Sn2AuCuU2 (P-6m2), 1 + 1 superlattice; MACE-MPA-0 (machine-learned potential); bulk modulus K 95 GPa